Sr3Ag2Zn2P4 (P-3m1) ((10-10) biaxial strain, ε = +2.4%) was studied in PBEsol, where its atomic volume equals 22 Å³ per atom.
Within PET-OMat-S (machine-learned potential), AgScS2 (P3m1) is found to have a bulk modulus B0 of 68 GPa.
SrYLuF8 (C2) was studied in r2SCAN, where its atomic volume equals 13 Å³ per atom.
Within HSE06, Hg2Cd3S3Se2 (Imm2) is found to have a density of 6.081 g/cm3, an average nearest-neighbor distance of 2.590 Å, a cell parameter a of 4.252 Å, a b-axis lattice constant of 4.252 Å, a c lattice constant of 29.99 Å and a Hg-site bond length averaged over the 4 nearest neighbours of 2.598 Å.
Na2AgAsS4 (I-4) was studied in LAK, where its calculated VBM–CBM gap equals 1.8 eV.
Fe7Pt9 (I4/mmm) was studied in r2SCAN (remark: not the ground state), where its ΔHf equals -0.2 eV per atom.
Within PBEsol, Mg2Sb2O7 (C2/m) is found to have a calculated VBM–CBM gap of 2.1 eV.
WIr3Co2 (C2/m) (under uniaxial strain of -2.25% in the [001] direction, other dimensions fixed) was studied in PBEsol+DMFT, where its largest lasting magnetic moment of any d shell in the paramagnetic regime equals 0.425 μ_B, its largest instantaneous d-electron local moment equals 1.529 μ_B and its quasiparticle mass enhancement factor m*/mb equals 1.419.